We ran DFT-HSE06 on BaLaMnSe4 [Cmcm] and found that its computed band gap is 0.0 eV. When Na2ScPuSe4 [P2/m] is calculated with DFT-HSE06, the computed band gap is 1.6 eV. We ran DFT-HSE06 on LaVON2 [P1] and found that its computed band gap is 1.8 eV. We ran DFT-HSE06 on CuHg2InS4 [Pmn21] and found that its computed band gap is 0.7 eV.